r²SCAN gives K3LuO8P2 (space group P-3, #147) an average Bader volume of K of 18.9 Å³, an average Bader volume of Lu of 11.8 Å³, an average Bader volume of P of 2.8 Å³ and an average Bader volume of O of 16.4 Å³.
r²SCAN predicts that La3Pt7Ga4 (space group C2/m) has an average Bader volume of La of 19.7 Å³, an average Bader volume of Pt of 22.3 Å³ and an average Bader volume of Ga of 13.8 Å³.